First-principles data

Compound; Functional; Remark; Harmonic Gibbs free energy of adsorption at 10 Pa and 200 °C [eV]; Harmonic Gibbs free energy of adsorption at 10 Pa and 300 °C [eV]; Harmonic Gibbs free energy of adsorption at 10 Pa and 400 °C [eV]
NO/IrSi(011), Si-terminated, axes b < a < c; r2SCAN+rVV10//rev-vdW-DF2; the same calculation in rev-vdW-DF2 missed its lab check on binding energies; -0.23; 0.03; 0.29
CpH adsorbed on Pt(111); rev-vdW-DF2; this method missed its lab check on binding energies; -0.92; -0.63; -0.34
CH3NC(CH3)NCH2 adsorbed on Ru(0001); optB88-vdW//rev-vdW-DF2; the same calculation in rev-vdW-DF2 missed its lab check on binding energies; -1.87; -1.57; -1.27
CH3CH(CH3)OH on Co(0001); optB88-vdW//rev-vdW-DF2; the same calculation in rev-vdW-DF2 missed its lab check on binding energies; 0.45; 0.69; 0.93
Mo(CO)6 on Mo(111); optB88-vdW//rev-vdW-DF2; the same calculation in rev-vdW-DF2 missed its lab check on binding energies; -2.63; -2.30; -1.97
SiCl2F2 on the Si-terminated (10-12) surface of TaSi2; r2SCAN+rVV10//rev-vdW-DF2; the same calculation in rev-vdW-DF2 missed its lab check on binding energies; 0.85; 1.09; 1.32
adsorbed Al(CH3)Cl2 on Al-terminated θ-CuAl2(001); optB88-vdW//rev-vdW-DF2; the same calculation in rev-vdW-DF2 missed its lab check on binding energies; -0.43; -0.17; 0.09
Si-terminated hexagonal MoSi2(10-11) with adsorbed MoOCl4; optB88-vdW//rev-vdW-DF2; the same calculation in rev-vdW-DF2 missed its lab check on binding energies; -1.83; -1.54; -1.25
CH3I adsorbed on Si/Ti-terminated Ti5Si3(0001); RPBE//rev-vdW-DF2; "the same calculation in rev-vdW-DF2 missed its lab check on binding energies; its magnetic state may differ from rev-vdW-DF2's; the program warned about an electronic state; some starts fell apart, so it may be short-lived"; 0.59; 0.80; 1.02
CH2CCHCCH on the Al-terminated (100) surface of RuAl; optB88-vdW//rev-vdW-DF2; the same calculation in rev-vdW-DF2 missed its lab check on binding energies; -1.36; -1.03; -0.71
C6H6 adsorbed on the silicon-terminated (021) face of the C49 polymorph of TiSi2 (a axis shortest, b axis longest); rev-vdW-DF2; this method missed its lab check on binding energies; 0.62; 0.84; 1.06
SiI3CH2CHCH2 on δ-Ni2Si(100), Ni-terminated, in the b < a < c axis setting; r2SCAN+rVV10//rev-vdW-DF2; "the same calculation in rev-vdW-DF2 missed its lab check on binding energies; some starts fell apart, so it may be short-lived"; -1.12; -0.80; -0.48
(CH3)3CNH2 adsorbed on Rh(111); optB88-vdW//rev-vdW-DF2; the same calculation in rev-vdW-DF2 missed its lab check on binding energies; -0.21; 0.05; 0.30
CuI on Cu(111); r2SCAN+rVV10//rev-vdW-DF2; the same calculation in rev-vdW-DF2 missed its lab check on binding energies; -1.93; -1.69; -1.46
PH3 on Ni/Si-terminated NiSi(111); optB88-vdW//rev-vdW-DF2; the same calculation in rev-vdW-DF2 missed its lab check on binding energies; 0.41; 0.64; 0.87
WOF adsorbed on Si-terminated t-WSi2(112); r2SCAN+rVV10//rev-vdW-DF2; the same calculation in rev-vdW-DF2 missed its lab check on binding energies; -4.63; -4.34; -4.04
CH3OH adsorbed on Ir(111); optB88-vdW//rev-vdW-DF2; the same calculation in rev-vdW-DF2 missed its lab check on binding energies; 0.49; 0.73; 0.96
Al(C2H5)2F on the Al-terminated (110) surface of Al3Ta; rev-vdW-DF2; this method missed its lab check on binding energies; -0.30; 0.00; 0.29
CH3Cl adsorbed on Ni(111); rev-vdW-DF2; this method missed its lab check on binding energies; 0.60; 0.81; 1.01
BH2Cl on W(110); rev-vdW-DF2; this method missed its lab check on binding energies; -1.58; -1.31; -1.05
adsorbed CH3F on the Ru/Si-terminated (110) surface of CsCl-type RuSi; rev-vdW-DF2; this method missed its lab check on binding energies; 0.78; 0.97; 1.16
CH2CNH on the Si-terminated (111) surface of CoSi2; optB88-vdW//rev-vdW-DF2; the same calculation in rev-vdW-DF2 missed its lab check on binding energies; -0.66; -0.37; -0.09
AlHCl2 adsorbed on Al-terminated γ-TiAl(110); RPBE//rev-vdW-DF2; the same calculation in rev-vdW-DF2 missed its lab check on binding energies; -0.03; 0.23; 0.49
CO2 on N-terminated ε-TaN(10-11); optB88-vdW//rev-vdW-DF2; the same calculation in rev-vdW-DF2 missed its lab check on binding energies; -1.40; -1.14; -0.89